crystal  space group  case  method  remark  ballistic conductance (Fermi level shifted by -0.2 eV) [G₀]  ballistic conductance (Fermi level shifted by -0.1 eV) [G₀]  ballistic conductance (Fermi level shifted by +0.1 eV) [G₀]  ballistic conductance (Fermi level shifted by +0.2 eV) [G₀]
PtAl  No. 198  isolated [100] wire in vacuum, 1.2 nm in diameter,, 38 atoms per unit cell, composition Al$_{19}$Pt$_{19}$, T = 300 K, transport along the wire axis  RPBE on rescaled r2SCAN geometries  not checked against measurements  3.42  2.88  3.81  3.69
Os  No. 194  isolated [2$\bar{1}$$\bar{1}$0] wire in vacuum, 2.12 nm in diameter,, longitudinal transport at 300 K, 69 atoms per period  r²SCAN  not checked against measurements; the k-mesh may miscount a channel  53.9  54.0  54.6  56.2